Simulation summary

## hydroxylated (1-102) surface of α-Al2O3 with OH coverages of 4.1 nm⁻² (terminal) and 4.1 nm⁻² (bridging), Cl atom (in Cl3Si; bonded to Si; one of 3 alike) of reacted SiCl4 (split into Cl3Si (on O) and Cl (on Al)), surface coverage 0.82 nm⁻²
HSE06 ΔSCF on r2SCAN+rVV10 geometries results
remark: not checked against measurements; other products may be lower
core-level Cl 2p3/2 binding-energy shift (relative to Cl bonded to Si in gaseous SiCl4): -0.67 eV

## (001)-oriented monoclinic ZrO2 after surface hydroxylation (7.5 × 10¹⁴ OH/cm² in bridging sites), Cl atom (bonded to Zr of the surface; accepting an H bond from O) of reacted SiMe3Cl (split into C3H9Si (on O) and Cl (on Zr)), surface coverage 0.93 nm⁻²
PBEsol ΔSCF on r2SCAN+rVV10 geometries results
remark: not checked against measurements; other products may be lower
core-level Cl 2p3/2 binding-energy shift (relative to Cl bonded to Si in gaseous SiMe3Cl): -2.61 eV